{"compound": "Al(CH3)I2* dissociation into AlI2* and CH3* on Mo(321)", "method": "RPBE//rev-vdW-DF2", "remark": "only an estimate, as no saddle converged; a reactant or product has no intact minimum", "energy of the activated complex relative to the reactant in the gas phase [eV]": -1.54}
{"compound": "InGaZnO4 (amorphous, quench rate = 3 K/ps)", "system": "Zn atom (bonded to 4 O; 3.11 Å from the defect) at an O vacancy holding two H (charge +2; as one H on metal and a hydroxyl; the missing O was bonded to 2 In, 1 Ga and 1 Zn; nearest metals Ga at 1.9 Å, Zn at 2.1 Å, In at 2.3 Å, In at 2.5 Å and Zn at 3.3 Å)", "method": "HSE06 on r2SCAN geometries", "remark": "such values missed their lab check; a learned potential made the glass", "C_Q(⁶⁷Zn) [MHz]": 21.4}
{"compound": "an adlayer of AlF on Rh(211)", "system": "1.07 nm² cell", "method": "rev-vdW-DF2", "remark": "not checked against measurements; lies above a mixture of thinner and denser layers in rev-vdW-DF2", "average E_ads at 3.7 adsorbates/nm², negative for exothermic adsorption [eV]": -3.86, "average E_ads at 6.6 adsorbates/nm², negative for exothermic adsorption [eV]": -3.91, "average E_ads at 7.5 adsorbates/nm², negative for exothermic adsorption [eV]": -3.83, "average E_ads at 9.4 adsorbates/nm², negative for exothermic adsorption [eV]": -3.80, "average E_ads at 12.2 adsorbates/nm², negative for exothermic adsorption [eV]": -3.65, "average E_ads at 13.1 adsorbates/nm², negative for exothermic adsorption [eV]": -3.55}
{"compound": "the reaction RuCp2* + H* → Ru(Cp)* + CpH* on Ru(10-11)", "method": "r2SCAN+rVV10//rev-vdW-DF2", "remark": "the same calculation in rev-vdW-DF2 missed its lab check; the path may rise further; a lower path, on which other bonds change too, may exist; only an estimate, as no saddle converged", "barrier height from the separately adsorbed reactants [eV]": 1.64}
{"compound": "gaseous HfI(NMe2)3", "system": "name: tris(dimethylamido)iodohafnium", "method": "ωB97M-V//ωB97X-D3(BJ)", "remark": "not checked against measurements; probably a little low, as the bonds to iodine come out too short; the ion is at best metastable", "vertical detachment energy of the anion [eV]": 0.99}
{"compound": "β-Si3N4(0001) with 6.0 F and 6.0 NH per nm² and adsorbed HCl", "system": "coverage 0.67 per nm², intact", "method": "RPA+rSE@PBEsol//r2SCAN+rVV10", "remark": "not checked against measurements", "E_slab+ads − E_slab − E_ads,free [eV]": -0.24}
{"compound": "acid dissociation [Zn(C6H5N3)(H2O)5]²⁺ ⇌ [Zn(C6H4N3)(H2O)5]⁺ + H⁺ in water", "system": "ligand, in any protonation state: benzotriazole", "method": "ωB97M-V/SMD//B3LYP-D4 with no outer waters and a literature proton hydration energy", "remark": "this method missed its lab check; the method's mean absolute error on like measurements is 4.1 log units", "−log₁₀ Ka (T = 25 °C)": 4.1, "standard reaction free energy ΔG° at 25 °C [kJ mol⁻¹]": 23.3}
{"compound": "NiAl", "space_group": "Pm-3m", "system": "free-standing 0.61 nm thick (110) film, 3 atomic layers, with 8.6 Cl atoms/nm² adsorbed in an ordered layer on the top face, 300 K, current along [001]", "method": "PBEsol on rescaled r2SCAN geometries", "remark": "not checked against measurements; the adsorbed atoms are so close that they probably repel and overlap", "ballistic conductance per unit width for a Fermi level shift of -0.2 eV [G₀/nm]": 6.61, "ballistic conductance per unit width for a Fermi level shift of -0.1 eV [G₀/nm]": 6.09, "ballistic conductance per unit width for a Fermi level shift of +0.1 eV [G₀/nm]": 6.61, "ballistic conductance per unit width for a Fermi level shift of +0.2 eV [G₀/nm]": 6.77}